Crystal & Space group & Case & Method & Remark & Surface energy [J/m^2] \\
\hline
Co$_{6}$Ni$_{9}$Ga & R$\bar{3}$m, no. 166 & (40$\bar{4}$1) slab & r2SCAN & - & 2.05 \\
NaLuO$_{2}$ & R$\bar{3}$m, no. 166 & (10$\bar{1}$7) slab & r2SCAN & - & 0.98 \\
La2BiO2 & I4/mmm & (101) surface & r2SCAN & - & 0.67 \\
MgZrOsSn & F$\bar{4}$3m, no. 216 & (100) slab & r2SCAN & may be polar & 1.72 \\
Zn$_{2}$Te$_{3}$O$_{8}$ & C2/c, no. 15 & (110) slab & r2SCAN & - & 0.40 \\
Zn$_{2}$Ge$_{5}$N$_{8}$ & P$\bar{4}$2m, no. 111 & (112) slab & r2SCAN & may be polar & 1.80 \\
Pt5AgP & P4/mmm & (001) surface & r²SCAN+rVV10 & - & 1.57 \\
Ca2Ta2O7 & Imma & (110) surface & r2SCAN & - & 1.05 \\
OF2 & Aea2 & (010) surface & r²SCAN+rVV10 & - & 0.10 \\
RuBeSi & Fdd2, no. 43 & (113) slab & r2SCAN & may be polar & 2.39 \\
BePdSe$_{2}$ & P$\bar{4}$m2, no. 115 & (110) slab & r2SCAN & - & 0.73 \\
Sc$_{2}$SbTe & P6$_{3}$/mmc, no. 194 & (10$\bar{1}$2) slab & r²SCAN+rVV10 & - & 1.01 \\
AgSe & Pbca, no. 61 & (010) slab & r2SCAN & - & 0.28 \\
CaFeSbO$_{5}$ & C2/c, no. 15 & (100) slab & r²SCAN+U & - & 1.22 \\
Ba$_{4}$PdAs$_{2}$ & Cc, no. 9 & (100) slab & r²SCAN+rVV10 & may be polar & 0.72 \\
Sc$_{2}$TiB$_{5}$ & Cmcm, no. 63 & (010) slab & r2SCAN & - & 2.19 \\